| formula | system | functional | surface-normal KE of F (t = 6.02 fs) [eV] | surface-normal KE of F (t = 13.06 fs) [eV] | surface-normal KE of F (t = 20.13 fs) [eV] | surface-normal KE of F (t = 30.59 fs) [eV] | surface-normal KE of F (t = 43.24 fs) [eV] | surface-normal KE of F (t = 57.59 fs) [eV] |
|---|---|---|---|---|---|---|---|---|
| clean Al(110) surface after addition of 8.9 F/nm² | recoil ejection of F from the surface, outermost F coordinated to 1 Al of the surface, one run after a 8.492 eV kick straight out along the normal, lateral cell area 0.90 nm², 0 K | r2SCAN molecular dynamics | 6.77 | 4.54 | 3.05 | 1.90 | 1.32 | 1.08 |